PET-OMAD-S (machine-learned potential) predicts that LaRu2Zn2C (space group P4/mmm) has an elastic tensor component C44 of 54.89 GPa, a ν_VRH of 0.287, a longitudinal wave speed c_L in a polycrystal of 5.405 km s⁻¹, a transverse sound velocity v_t of the polycrystalline aggregate of 2.953 km s⁻¹ and a θ_D^el of 394.1 K. PET-OMAD-S (machine-learned potential) gives RbBeSb (space group P-6m2) an elastic tensor component C44 of 14.85 GPa, a ν_VRH of 0.197, a longitudinal wave speed c_L in a polycrystal of 3.917 km s⁻¹, a transverse sound velocity v_t of the polycrystalline aggregate of 2.405 km s⁻¹ and a θ_D^el of 258.2 K. r²SCAN gives CsRb2CeCl6 (space group R3) an elastic tensor component C44 of 5.25 GPa, a maximum atom-resolved spin moment of 0.995 μ_B, a ν_VRH of 0.364, a longitudinal wave speed c_L in a polycrystal of 2.631 km s⁻¹, a transverse sound velocity v_t of the polycrystalline aggregate of 1.218 km s⁻¹ and a θ_D^el of 119.6 K. MACE-MPA-0 (machine-learned potential) predicts that TiCuB (space group P-3m1) has an elastic tensor component C44 of 57.44 GPa, a ν_VRH of 0.294, a longitudinal wave speed c_L in a polycrystal of 6.295 km s⁻¹, a transverse sound velocity v_t of the polycrystalline aggregate of 3.398 km s⁻¹ and a θ_D^el of 500.0 K. PET-OMat-S (machine-learned potential) predicts that Nb2Mn (space group I4/mmm) has an elastic tensor component C44 of 58.52 GPa, a ν_VRH of 0.348, a longitudinal wave speed c_L in a polycrystal of 5.632 km s⁻¹, a transverse sound velocity v_t of the polycrystalline aggregate of 2.722 km s⁻¹ and a θ_D^el of 362.4 K. PET-OMat-S (machine-learned potential) predicts that TaVSi2As2 (space group P4mm) has an elastic tensor component C44 of 102.7 GPa, a ν_VRH of 0.215, a longitudinal wave speed c_L in a polycrystal of 6.123 km s⁻¹, a transverse sound velocity v_t of the polycrystalline aggregate of 3.689 km s⁻¹ and a θ_D^el of 488.1 K. PBEsol gives NaLaAuP (space group F-43m) an elastic tensor component C44 of 19.03 GPa, a ν_VRH of 0.332, a longitudinal wave speed c_L in a polycrystal of 3.659 km s⁻¹, a transverse sound velocity v_t of the polycrystalline aggregate of 1.837 km s⁻¹ and a θ_D^el of 218.0 K. PET-OMat-S (machine-learned potential) predicts that K2Ta2SeS3 (space group P3m1) has an elastic tensor component C44 of 40.12 GPa, a ν_VRH of 0.246, a longitudinal wave speed c_L in a polycrystal of 4.606 km s⁻¹, a transverse sound velocity v_t of the polycrystalline aggregate of 2.673 km s⁻¹ and a θ_D^el of 320.8 K. PBEsol gives Cd2MgS2Te (space group P3m1) an elastic tensor component C44 of 12.19 GPa, a ν_VRH of 0.360, a longitudinal wave speed c_L in a polycrystal of 3.954 km s⁻¹, a transverse sound velocity v_t of the polycrystalline aggregate of 1.849 km s⁻¹ and a θ_D^el of 206.6 K. PET-OMAD-S (machine-learned potential) gives Mg2Ti2Pd (space group I4/mmm) an elastic tensor component C44 of 57.60 GPa, a ν_VRH of 0.327, a longitudinal wave speed c_L in a polycrystal of 4.836 km s⁻¹, a transverse sound velocity v_t of the polycrystalline aggregate of 2.450 km s⁻¹ and a θ_D^el of 313.7 K. PET-OMat-S (machine-learned potential) gives BaTaN2 (space group R-3m) an elastic tensor component C44 of 95.86 GPa, a ν_VRH of 0.236, a longitudinal wave speed c_L in a polycrystal of 5.538 km s⁻¹, a transverse sound velocity v_t of the polycrystalline aggregate of 3.254 km s⁻¹ and a θ_D^el of 437.2 K. PET-OMAD-S (machine-learned potential) predicts that CdInSbS (space group R3m) has an elastic tensor component C44 of 16.20 GPa, a ν_VRH of 0.322, a longitudinal wave speed c_L in a polycrystal of 3.664 km s⁻¹, a transverse sound velocity v_t of the polycrystalline aggregate of 1.876 km s⁻¹ and a θ_D^el of 202.0 K. PBEsol predicts that TlTaF6 (space group Fm-3m) has an elastic tensor component C44 of 0.73 GPa and a ν_VRH of 0.381. PET-OMAD-S (machine-learned potential) gives CdNbPt2 (space group P4/mmm) an elastic tensor component C44 of 73.97 GPa, a ν_VRH of 0.335, a longitudinal wave speed c_L in a polycrystal of 4.029 km s⁻¹, a transverse sound velocity v_t of the polycrystalline aggregate of 2.006 km s⁻¹ and a θ_D^el of 263.8 K. PBEsol gives TaNb2Bi3 (space group I4_1md) an elastic tensor component C44 of 52.97 GPa, a ν_VRH of 0.318, a longitudinal wave speed c_L in a polycrystal of 3.945 km s⁻¹, a transverse sound velocity v_t of the polycrystalline aggregate of 2.038 km s⁻¹ and a θ_D^el of 241.1 K. PET-OMAD-S (machine-learned potential) predicts that chalcopyrite LiGaTe2 has an elastic tensor component C44 of 16.68 GPa, a ν_VRH of 0.318, a longitudinal wave speed c_L in a polycrystal of 3.031 km s⁻¹, a transverse sound velocity v_t of the polycrystalline aggregate of 1.565 km s⁻¹ and a θ_D^el of 169.2 K.